Computed values

## orthorhombic K$_{2}$Te$_{3}$ (space group #62), +2.25% biaxial strain in the (001) plane, other dimensions held
HSE06 hybrid DFT results
remark: doubtful: the k-points may have missed a band edge, or a crossing of bands
calculated E$_{g}$: 1.44 eV

## ReSnS2Te2 (space group Imm2)
r2SCAN meta-GGA results
longest Te–X distance (X = first-shell neighbor): 3.078 Å

## monoclinic Mg$_{4}$SnSiO$_{8}$ (space group #10), at 12 GPa
DFT (PBE) results
reciprocal of the direction-averaged inverse hole effective mass: 1.422 m_e

## rhombohedral Hf$_{2}$Mo$_{2}$CN$_{3}$ (space group #166)
optB88-vdW results
mean density of states in a window of roughly ±0.2 eV centred on E$_{F}$: 0.455 states/eV per atom

## InAl2GaO6 (space group R3)
PBE+D3 results
atomic volume: 10.0 Å³/atom

## TaNbO5 (space group Immm)
HSE06 hybrid DFT results
calculated minimum direct band gap: 3.391 eV

## GaAlN2 (space group R3m)
HSE06 hybrid DFT results
calculated E$_{g}$: 3.82 eV

## hexagonal Mn$_{3}$TlTe$_{3}$ (space group #176)
DFT-LDA results
mean density of states in a window of roughly ±0.4 eV centred on E$_{F}$: 0.685 states/eV per atom
spin polarization around the Fermi energy: 60.76 %
maximum spin magnetic moment on a single atom: 1.171 μ_B

## monoclinic Cu$_{2}$NiAs$_{2}$O$_{7}$ (space group #15)
PBE+U results
atomic volume: 14.4 Å³/atom

## rhombohedral CdZn$_{4}$SeTe$_{4}$ (space group #166)
DFT (PBEsol) results
heat of formation: -0.21 eV/atom

## RuCuNi (space group P3m1)
PET-OMat-S (machine-learned potential) results
lowest optical phonon frequency at Γ (imaginary shown as negative): 108.4 cm-1

## Fe4N (space group Pm-3m), spins ferromagnetic
PW91 results
remark: doubtful
heat of formation: -0.06 eV/atom
experiment: Fe4N (γ' face-centred cubic, Pm-3m): formation enthalpy = -2.6 kcal/mol

## orthorhombic Pb$_{3}$GeSn$_{2}$ (space group #44)
PBE+D3(BJ) results
atomic volume: 36.8 Å³/atom

## trigonal ScGe$_{2}$SbTe$_{5}$ (space group #156)
DFT-LDA results
atomic volume: 27.2 Å³/atom

## BaCr2P4O14 (space group P-1)
r2SCAN meta-GGA results
magnetic moment: 0.29 μB per atom

## monoclinic In$_{2}$GaAl$_{3}$N$_{6}$ (space group #8), +0.75% biaxial strain in the (001) plane
DFT (PBE) results
calculated minimum direct band gap: 1.413 eV

## rhombohedral In$_{2}$GaAlO$_{6}$ (space group #146), +0.5% biaxial strain in the (11-20) plane
DFT (PBEsol) results
remark: doubtful
reciprocal of the direction-averaged inverse hole effective mass: 1.814 m_e

## cubic Mg$_{3}$Pd$_{3}$As$_{4}$ (space group #215), +0.8% uniaxial strain along [111]
DFT (PBEsol) results
remark: doubtful: the cell may not be fully relaxed
mean NN distance: 2.544 Å
shortest Mg–neighbor distance in the first coordination shell: 2.761 Å
longest Mg–X distance (X = first-shell neighbor): 2.983 Å

## tetragonal Fe$_{3}$CoPtNi (space group #99), +1% biaxial strain in the (001) plane
DFT (PBEsol) results
mean density of states in a window of roughly ±0.2 eV centred on E$_{F}$: 0.972 states/eV per atom
spin polarization around the Fermi energy: -65.01 %
maximum spin magnetic moment on a single atom: 2.783 μ_B
E$_{strained}$ − E$_{unstrained}$: 1.098 meV atom⁻¹
average in-plane stress (tensile positive): 1.519 GPa

## hexagonal MoPtS$_{4}$ (space group #187)
PBE+D3(BJ) results
ρ: 6.482 g cm⁻³
mean NN distance: 2.418 Å
unit-cell parameter a: 3.248 Å
c-axis length: 11.76 Å
avg. NN distance at the Pt site (6 neighbors): 2.414 Å

## 2H-CuInO2 (space group P63/mmc)
SevenNet-0 (machine-learned potential) results
elastic modulus C$_{44}$: 12.10 GPa
isotropic Poisson ratio (VRH): 0.397
v$_{L}$ (polycrystal): 5.179 km s⁻¹
polycrystalline transverse sound velocity: 2.141 km s⁻¹
θ$_{D}$ from the mean sound velocity: 297.8 K

## orthorhombic FeSb$_{2}$S$_{4}$ (space group #62)
DFT (PBEsol) results
remark: doubtful
longest Fe–X distance (X = first-shell neighbor): 2.325 Å

## hexagonal ordered Pd$_{2}$Ge$_{0.5}$Si$_{0.5}$ (space group #187)
DFT (PBE) results
heat of formation: -0.44 eV/atom

## HfPtS$_{2}$Se$_{2}$, 2D slab
PBE0@PBE results
calculated minimum direct band gap: 2.549 eV